Crystal; Space group; Method; Average interband contribution to Im(ε) in the 800–2500 nm range
ordered ScPtGe0.5Si1.5; Cm, no. 8; r2SCAN meta-GGA; 28
TmCoGe2; Cmcm, no. 63; r2SCAN meta-GGA; 23
Ba2PdPt3; R-3m, no. 166; r2SCAN meta-GGA; 22
Rh7Bi4S4; C2/m, no. 12; r2SCAN meta-GGA; 35
Sc8RuCu2; C2/m; r2SCAN meta-GGA; 35
ScGa2; P6/mmm, no. 191; r2SCAN meta-GGA; 26
Zr3InN; C2/m; r2SCAN meta-GGA; 31
Sr3GaTi2O9; P-3m1; r2SCAN meta-GGA; 0.70
PtCu3; I4/mmm; r2SCAN meta-GGA; 44
Cu4InP10; R3m; r2SCAN meta-GGA; 4.0
LaPdGa; P-62m, no. 189; r2SCAN meta-GGA; 38
YNiSiN; P4/nmm; r2SCAN meta-GGA; 16